low-density a-InGaZnO4 (ρ = 5.24 g/cm³), O atom (bonded to 3 In and 1 Ga; 3.41 Å from the defect) at an O vacancy with one H 3.9 Å away (charge -1; as H on metal; the missing O was bonded to 2 In and 1 Ga; the metals nearest to the vacant site are In at 1.6 Å, In at 2.0 Å, In at 2.9 Å, In at 3.5 Å and Ga at 3.5 Å) by r²SCAN (remark: not checked against measurements; a learned potential made the glass; metals trap two of the electrons, and in HSE06 such forms are almost never as stable as charge +1; without the cell's charged background, about 0.2 eV higher per unit of positive charge; with the core hole its sign may differ) -> initial-state O 1s core-level shift (CLS) from the mean O binding energy in the defect-free film 0.49 eV, change in the atom's initial-state O 1s binding energy on introducing the defect 0.08 eV